First-principles data

At the r2SCAN+U level, CdFeInTiO6 [Pmn2_1, orthorhombic] shows a ΔHf of -2.1 eV/atom. According to r2SCAN+U+rVV10, Ga2TiO4Se [Pbcm, orthorhombic] has a ΔHf of -2.2 eV/atom. At the r²SCAN level, Y2TiN2 [Cmm2] shows a ΔHf of -1.6 eV/atom. At the r²SCAN level, Nb6C [P-1, triclinic] (non-spin-polarized) shows a ΔHf of -0.2 eV/atom. According to r2SCAN+rVV10, Ba2Al2Se5 [C2/c, monoclinic] has a ΔHf of -1.7 eV/atom. According to r2SCAN+U, Zn2Ni2O5 [P-1, triclinic] has a ΔHf of -1.3 eV/atom. At the r2SCAN+rVV10 level, Ag12CuAu3Te6S2 [R32, rhombohedral] shows a ΔHf of -0.1 eV/atom. At the r2SCAN+U level, Ti2RuO5 [Pmn2_1, orthorhombic] shows a ΔHf of -2.7 eV/atom. At the r²SCAN level, La2CoSn4 [Amm2] shows a ΔHf of -0.6 eV/atom. According to r2SCAN+rVV10, BaSe (barium selenide) [Immm, orthorhombic] has a ΔHf of -2.3 eV/atom. Measurements on BaSe (Fm-3m) find a formation enthalpy of -89 kcal/mol (298.15 K). According to r²SCAN, Co7NiPt2 [P4/mmm] has a ΔHf of 0.0 eV/atom. According to r²SCAN, Co3NiIn6 [Cm, monoclinic] has a ΔHf of 0.0 eV/atom. At the r²SCAN level, TiTcO4 [I41md] shows a ΔHf of -2.5 eV/atom. According to r2SCAN+rVV10, Mn2CrSbS6 [C2/c, monoclinic] has a ΔHf of -0.8 eV/atom. According to r²SCAN, ZnGa2SiO6 [Cmcm, orthorhombic] has a ΔHf of -2.3 eV/atom. At the r²SCAN level, Al4Si3 [R-3m, rhombohedral] shows a ΔHf of 0.2 eV/atom. According to r2SCAN+rVV10, Pt3CTe [Pc, monoclinic] has a ΔHf of -0.1 eV/atom. At the r2SCAN+rVV10 level, BeRh2SiS6 [P21/c] (no spin) shows a ΔHf of -0.7 eV/atom. At the r2SCAN+rVV10 level, Na3LuBr6 [C2/m] (no spin) shows a ΔHf of -1.9 eV/atom. According to r2SCAN+U, Cu3Ti2Ta2O12 [C2/m, monoclinic] has a ΔHf of -2.5 eV/atom. At the r²SCAN level, Bi2ZrO6 [P312, trigonal] shows a ΔHf of -1.9 eV/atom. At the r2SCAN+rVV10 level, Ag2Zn2O5 [Pna2_1, orthorhombic] shows a ΔHf of -0.8 eV/atom. At the r²SCAN level, NiGe3 [R-3m, rhombohedral] shows a ΔHf of -0.1 eV/atom. According to r2SCAN+rVV10, Ni3BiN [P63/mmc] has a ΔHf of 0.3 eV/atom. At the r²SCAN level, SrSc2TiS6 [Pnma] shows a ΔHf of -2.0 eV/atom. At the r²SCAN level, YMgGaO4 [P-1, triclinic] shows a ΔHf of -3.0 eV/atom. At the r²SCAN level, KMn3CuAs3 [P4/nmm, tetragonal] shows a ΔHf of -0.5 eV/atom. According to r2SCAN+U, InVO3 [P63mc] has a ΔHf of -2.1 eV/atom. According to r²SCAN, TiMo4Fe3 [R-3m, rhombohedral] has a ΔHf of 0.1 eV/atom. According to r2SCAN+rVV10, SrYAuTe3 [Cmcm, orthorhombic] has a ΔHf of -1.4 eV/atom. At the r2SCAN+rVV10 level, MgW2CoP4 [P2_1/m, monoclinic] shows a ΔHf of -0.5 eV/atom. At the r2SCAN+rVV10 level, BeNiHfS4 [Pnma, orthorhombic] (non-spin-polarized) shows a ΔHf of -1.1 eV/atom.